## otherwise clean Si(001)-(2×1) surface, band of the symmetric Si-H stretch of SiH2 bonded to two Si (one mode per cell) at the reacting site before the step SiH2* → Si* + H2(g) (bridging the two atoms of one dimer (Si and Si)), in-plane cell area of 2.4 nm²
r²SCAN+rVV10 results
mean length of the stretching bonds: 1.482 Å
Cartesian force constant between the bond's two atoms (along the bond): 17.0 eV/Å²

## OH-terminated α-cristobalite SiO₂(101) with 4.9 single Si-OH groups per nm², band of the symmetric Mo-Cl stretch of Cl bonded to Mo (one mode per cell) at the reacting site before the step O-MoCl4* + H2O → O-MoCl3(OH)* + HCl (earlier: MoCl5 binds at O-H and loses Cl as HCl), in-plane cell area of 1.6 nm²
r²SCAN+rVV10 results
mean length of the stretching bonds: 2.252 Å
Cartesian force constant between the bond's two atoms (along the bond): 14.2 eV/Å²